First-principles data

When a 2D form of WTe2 is calculated with DFT (PBE), the electron affinity is 3.57 eV.